Calculated properties

| Compound | Symmetry | System | Method | Remark | Result | observed |
|---|---|---|---|---|---|---|
| NbVO5 | C2/m | Mo substituting for Nb, 1 in 6 | r2SCAN+D3(BJ) | doubtful: a label or description may not fit the structure that was computed | cell parameter a 9.916 Å; b 3.691 Å; lattice constant c 10.92 Å | - |
| Mo6SrS8 | R-3 | substitutional phosphorus on the sulfur site (3-fold site), 1 out of 16 | r2SCAN+SOC | - | density of states N(E) averaged over approximately EF ± 0.4 eV 0.473 states/eV per atom | - |
| Ga2CuInO4 | P-6m2 | - | SevenNet-0 (machine-learned potential) | - | elastic modulus C44 19.26 GPa; Poisson's ratio from the Hill-averaged bulk and shear moduli 0.349; longitudinal sound speed in the polycrystalline material 5.235 km s⁻¹; transverse wave speed cT in a polycrystalline solid 2.524 km s⁻¹; ΘD (elastic) 362.5 K | - |
| RuV3 | Cmcm | (001) face, 4.2 Å thick | DFT-r2SCAN | - | WF 4.55 eV | - |
| cobalt carbodiimide | P63/mmc | - | DFT-r2SCAN | - | cell parameter a 2.988 Å; lattice constant c 9.147 Å | - |
| Cu2Rh5Mn | I4/mmm | - | DFT-r2SCAN | doubtful | lowest ω_opt(Γ) (< 0 if imaginary) 113.3 cm^-1 | - |
| CdZn3Ba4O4S4 | Cm | - | GW (G₀W₀@PBEsol) | - | computed bandgap energy 3.37 eV | - |
| Mo5Nb2Ta | I4/mmm | substitutional zirconium on the niobium site, 1 out of 8 | MGGAC | - | density of states N(E) averaged over approximately EF ± 0.4 eV 0.605 states/eV per atom | - |
| AgCs3F4 | Immm | (100) face, 6.0 Å thick | DFT-r2SCAN | - | computed bandgap energy 1.45 eV | - |
| TiBi2 | Fddd | (010) surface, 5.1 Å film | r2SCAN+D3(BJ)-ATM | - | E_surf 0.92 J m⁻² | - |
| IrCr5 | P4/mmm | neutral chromium vacancy (14-fold site), 24-atom supercell, Cr-rich conditions | SevenNet-l3i5 (machine-learned potential) | - | E_f 1.96 eV | - |
| MgBaNa2P2O8 | P-3 | substitutional antimony on the phosphorus site, doped with 12.5% antimony | DD-RSH-CAM | - | computed largest energy gap near the Fermi level 8.421 eV; computed energy separation between the highest filled and lowest empty states 8.421 eV | - |
| SnSr2I6 | C2/m | - | SevenNet-l3i5+D3(BJ) (machine-learned potential) | without LO-TO splitting | top zone-centre optical mode 139 cm^-1 | - |
| Pt2SnSe6 | P-31m | two-dimensional structure, 2 layers thick | HSE06+D3 | - | electron band mass 0.78 m_e | - |
| Hf4ScN5 | C2/m | substitutional phosphorus on the nitrogen site (site 1 of 3), 1 out of 15 | BEEF-vdW | - | density of states N(E) averaged over approximately EF ± 0.4 eV 0.287 states/eV per atom | - |
| ZrCo2Si2 | I4/mmm | substitutional beryllium on the cobalt site, 1 out of 10 | MACE-MPA-0 (machine-learned potential) | - | energy of substitution 0.89 eV | - |
| In2PdRh | P4/mmm | - | DFT-r2SCAN | - | cell parameter a 3.160 Å; lattice constant c 6.793 Å | - |
| Al3Ag4 | Immm | neutral nitrogen at an interstitial site, 35-atom supercell, Ag-rich conditions | DFT-HSE06 | doubtful: it includes the strain energy of another functional's geometry | E_f 0.49 eV | - |
| BeGePAs | I212121 | Bi substituting for P, 1 in 16 | DFT-PBEsol | - | energy of substitution 1.52 eV | - |
| wurtzite magnesium telluride | P63mc | - | r2SCAN0 | - | computed largest energy gap near the Fermi level 4.434 eV; computed energy separation between the highest filled and lowest empty states 4.434 eV | band gap = 3.49 eV (β, wurtzite, direct) |
| TlNaFr2F6 | Fm-3m | neutral thallium vacancy, simulation box of 40 atoms | HISS | doubtful: the cell's symmetry or starting geometry may have kept it from a lower structure | computed energy separation between the highest filled and lowest empty states 0.068 eV; maximum local spin moment 0.361 μ_B | - |
| Ta8Co | I4/mmm | (110) surface, 13.5 Å film | optB88-vdW | doubtful: it includes the strain energy of another functional's geometry | E_surf 2.73 J m⁻² | - |
| Ir4Ni5 | I4/mmm | (110) surface, 11.0 Å film | r2SCAN+rVV10 | - | computed bandgap energy 0.00 eV | - |
| Sc2NO | C2/c | (001) face, 6.7 Å thick | DFT-PBEsol | - | E_surf 1.36 J m⁻² | - |